cubic RuScK2O6 (space group Fm-3m, No. 225)
functional: r2SCAN
K0: 145 GPa

cubic InAgAuMg (space group F-43m, No. 216)
functional: HSE06
K0: 84 GPa

tetragonal IrTaNb2 (space group P42/mmc, No. 131)
functional: PBEsol
K0: 247 GPa

monoclinic Al5PtCo (space group Cm, No. 8)
functional: PBEsol
K0: 126 GPa

orthorhombic Ga2InSb2P (space group Cmc21, No. 36)
functional: PET-OMAD-S (machine-learned potential)
K0: 53 GPa

orthorhombic IrNbZr2 (space group Ama2, No. 40)
functional: PET-OMAD-S (machine-learned potential)
K0: 155 GPa

tetragonal CdZnBa2 (space group P4/mmm, No. 123)
functional: PBEsol
K0: 24 GPa

tetragonal Sr2LiNSe (space group P4/mmm, No. 123)
functional: SevenNet-l3i5 (machine-learned potential)
K0: 46 GPa

cubic ZnPtAgSc (space group F-43m, No. 216)
functional: PET-OMat-S (machine-learned potential)
K0: 114 GPa

monoclinic AlLu2ScO6 (space group C2/m, No. 12)
functional: MACE-MPA-0 (machine-learned potential)
K0: 170 GPa

TiO2(B) (space group C2/m)
functional: PET-OMAD-S (machine-learned potential)
K0: 186 GPa
experiment: TiO2 (rutile, P42/mnm): bulk modulus = 216 GPa (isothermal)

Cs2NaLuI6 (space group Fm-3m)
functional: PBEsol
K0: 14 GPa

Hg2AgAlS4 (space group I-42m)
functional: r2SCAN
K0: 64 GPa

orthorhombic W2TaC2 (space group Immm, No. 71)
functional: PBEsol
K0: 312 GPa

CaS2 (space group C2/c)
functional: PBEsol
K0: 52 GPa

orthorhombic GaRe5 (space group Cmmm, No. 65)
functional: MACE-MPA-0 (machine-learned potential)
K0: 264 GPa